formula  space group  functional  result
ordered K₁.₅Na₀.₅AuP  P2₁/m  r2SCAN meta-GGA  high-frequency relative permittivity 7.04
Sm₃WO₆(BO₃)  P6₃  r2SCAN meta-GGA  high-frequency relative permittivity 4.14; lowest zone-centre optical mode frequency 90 cm-1; frequency of the highest optical mode at the Γ point (LO–TO splitting included) 1365 cm-1; average frequency ω_avg of the polar lattice vibrations 211 cm-1
Ag₂ZnCl₄  I4̄2m  r2SCAN meta-GGA  high-frequency relative permittivity 3.18
LiBi₃O₄Br₂  Amm2  r2SCAN meta-GGA  high-frequency relative permittivity 5.18; lowest zone-centre optical mode frequency 62 cm-1; frequency of the highest optical mode at the Γ point (LO–TO splitting included) 575 cm-1; average frequency ω_avg of the polar lattice vibrations 81 cm-1
K₃AlF₆  Fm3̄m  r2SCAN meta-GGA  high-frequency relative permittivity 1.92
Ag₃Ir(CN)₆  Cm  r2SCAN meta-GGA  high-frequency relative permittivity 2.90; lowest zone-centre optical mode frequency -5 cm-1; frequency of the highest optical mode at the Γ point (LO–TO splitting included) 2306 cm-1
Zn2(NH2)Br3  Pc  r2SCAN meta-GGA  high-frequency relative permittivity 3.40
NaBa₃Cl₇  P6₃  r2SCAN meta-GGA  high-frequency relative permittivity 2.84